Computed values

We ran HSE06 ΔSCF on r2SCAN+rVV10 geometries on a Cl atom (bonded to P) of intact adsorbed PCl3 on hydroxylated monoclinic HfO2(-111), with 2.3 terminal OH and 2.3 bridging OH per nm² (coverage 0.76 per nm²) (remark: not checked against measurements; at best metastable, as a reacted form is lower) and found that its Cl 2p3/2 core-level shift (CLS) from the line of Cl bound to P in gas-phase PCl<sub>3</sub> is -1.10 eV.